{"compound": "cubic gallium arsenide (GaAs)", "space_group": "F-43m", "system": "Ge on As's site at the Ga core of the 30° Shockley partial, Burgers vector 1/6⟨112⟩, line along ⟨110⟩, glide plane (111), core structure: glide set, with its core atoms paired along the line, one defect per 16.0 Å of line", "method": "r2SCAN", "remark": "this method missed its lab check in Si; includes the potential of a charged line, which depends on the cell", "binding energy to the dislocation in charge state -1 (positive = attractive) [eV]": 0.06}
{"compound": "cubic silicon carbide (SiC)", "space_group": "F-43m", "system": "P on Si's site at the C core of the 90° Shockley partial, Burgers vector 1/6⟨112⟩, line along ⟨110⟩, glide plane (111), core structure: glide set, with the double-period reconstruction, one defect per 12.3 Å of line", "method": "HSE06 on r2SCAN geometries", "remark": "the same calculation in r2SCAN missed its lab check in Si", "E_b to the dislocation (E_b > 0 attractive), E_F − E_VBM = 0.55 eV [eV]": 0.30, "E_b to the dislocation (E_b > 0 attractive), E_F − E_VBM = 2.23 eV [eV]": 0.30}
{"compound": "cubic silicon (Si)", "space_group": "Fd-3m", "system": "interstitial Hf at the Lomer edge dislocation, Burgers vector 1/2⟨110⟩, line along ⟨110⟩, glide plane (001), core structure: 5/7 ring, one defect per 15.4 Å of line", "method": "r2SCAN", "remark": "this method missed its lab check; may be much too strong, as the cell's other dislocations add to the shear; the crystal between the cell's cores is strongly sheared", "segregation energy from the bulk (charge state +1) to the dislocation core (charge state 0), Fermi level at mid-gap, sign chosen so that positive means attraction [eV]": 1.65, "binding energy to the dislocation in charge state +1 (positive = attractive) [eV]": 1.40, "binding energy to the dislocation in charge state 0 (positive = attractive) [eV]": 1.89}
{"compound": "cubic gallium phosphide (GaP)", "space_group": "F-43m", "system": "S on P's site at the Ga core of the 30° Shockley partial, Burgers vector 1/6⟨112⟩, line along ⟨110⟩, glide plane (111), core structure: glide set, with its core atoms paired along the line, one defect per 15.4 Å of line", "method": "dielectric-dependent r2SCAN hybrid on r2SCAN geometries", "remark": "the same calculation in r2SCAN missed its lab check in Si; includes the potential of a charged line, which depends on the cell", "binding energy to the dislocation in charge state +1 (positive = attractive) [eV]": 0.42}